First-principles data

rhombohedral Cl11N3P4 in R3, point defect O_N, 1 in 6 by PBEsol+D3 -> M_tot per cell 1 Bohr magnetons, maximum site-projected spin moment 0.335 Bohr magnetons
Sr5Cu2O8 in I4/mmm, neutral Sr vacancy (site 2 of 2), 45-atom cell by PBEsol (remark: doubtful: the moment doesn't fit the electron count, so bands are partly filled on this k-mesh) -> M_tot per cell 1.704 Bohr magnetons, maximum site-projected spin moment 0.149 Bohr magnetons
rhombohedral As3B7P2Sb2 in R3m, point defect Ni_B (next to 1 As and 3 P), 1 in 28 by HSE06 (remark: doubtful: the moment doesn't fit the electron count, so bands are partly filled on this k-mesh) -> M_tot per cell 2 Bohr magnetons, maximum site-projected spin moment 0.890 Bohr magnetons
SrCa3O4 in Pm-3m, Na substituting for Sr, 1 in 4 by r2SCAN -> M_tot per cell 1 Bohr magnetons, maximum site-projected spin moment 0.111 Bohr magnetons
SrPdF6 in R-3m, S substituting for F, 1 in 24 by MN15-L -> M_tot per cell 1 Bohr magnetons, maximum site-projected spin moment 0.654 Bohr magnetons
cubic C2N4Si in Pn-3m, point defect Pt_Si, 1 in 8 by r2SCAN -> M_tot per cell 4 Bohr magnetons
In3Al3PAs5 in R3, Sn substituting for Al (site 3 of 3), 1 in 6 by PBEsol (remark: doubtful) -> M_tot per cell 0.258 Bohr magnetons, maximum site-projected spin moment 0.039 Bohr magnetons
CuHgF5 in C2/m, Zn substituting for Cu, 1 in 4 by LDA (remark: doubtful) -> M_tot per cell 0.000 Bohr magnetons, maximum site-projected spin moment 0.000 Bohr magnetons
monoclinic HLi3O4Te in P21/m, point defect V_Te^0, 36-atom cell by mBEEF -> M_tot per cell 2 Bohr magnetons, maximum site-projected spin moment 0.766 Bohr magnetons
rock-salt BaO in Fm-3m, Si substituting for O, 12.5% Si by r²SCAN+D3(BJ)-ATM -> M_tot per cell 2 Bohr magnetons, maximum site-projected spin moment 1.094 Bohr magnetons
trigonal Cd3Se2Te in P31m, point defect Sb_Cd (next to 4 Se), 1 in 18 by r2SCAN -> M_tot per cell 1 Bohr magnetons, maximum site-projected spin moment 0.319 Bohr magnetons
BaNiGa2 in Cmcm, Fe substituting for Ni, 1 in 8 by BEEF-vdW (remark: doubtful) -> M_tot per cell 1.915 Bohr magnetons
triclinic AgO5Se2 in P-1, point defect V_Se^0 (site 2 of 2), 32-atom cell by sX-LDA -> M_tot per cell 0.000 Bohr magnetons, maximum site-projected spin moment 0.883 Bohr magnetons
rhombohedral Bi2GeMnS6 in R3, point defect Sb_Bi (site 1 of 2), 1 in 6 by BEEF-vdW (remark: not the ground state) -> M_tot per cell 15 Bohr magnetons, maximum site-projected spin moment 4.220 Bohr magnetons
tetragonal CFeY in P42/mmc, point defect Sr_Y, 1 in 8 by BLYP (remark: doubtful) -> M_tot per cell 8.895 Bohr magnetons
trigonal In8SSe7 in P3m1, point defect V_In^0 (site 2 of 8), 48-atom cell by r²SCAN+D3(BJ)-ATM (remark: doubtful) -> M_tot per cell 0.333 Bohr magnetons, maximum site-projected spin moment 0.024 Bohr magnetons